Simulation summary

Pd3Ag (space group I4/mmm), (100) surface, 5.8 Å film by DFT-PBE (remark: doubtful: it includes the strain energy of another functional's geometry) => surface energy 1.42 J/m^2
β-indium monoselenide, S replacing Se (SSe), 1 in 16 by PBE+D3 (remark: doubtful: it includes the strain energy of another functional's geometry) => ΔE_sub -0.10 eV
MAX-phase niobium gallium carbide, P replacing C (PC), 1 in 8 by DFT-PBE => D(E) averaged from about 0.4 eV below to about 0.4 eV above E_F 0.466 states/eV per atom
ordered WSe1.5Te0.5 (space group C2/m), 2D form, 2 layers by HSE06@PBE => ionization energy 5.28 eV
PbSiGe2 (space group P3m1), (11-20) surface, 10.4 Å film by DFT-PBE => EA 4.19 eV
TiCrC2 (space group R-3m), (11-20) surface, 4.4 Å film by DFT-PBEsol (remark: doubtful) => vacuum work function 4.33 eV
Pb4S2SeTe (space group P-1), neutral Se vacancy, 32-atom cell by HSE06@PBE => calculated maximum gap around the Fermi energy 0.453 eV, calculated highest occupied to lowest unoccupied eigenvalue gap 0.453 eV
L10 NiFe (space group P4/mmm) by DFT-PBEsol => magnetization M 1.60 μB/atom; vs lab value: Fe0.5Ni0.5 (alloy, Fm-3m): saturation moment per atom 1.56 μB (single crystal, 300 K, disordered, volume magnetization)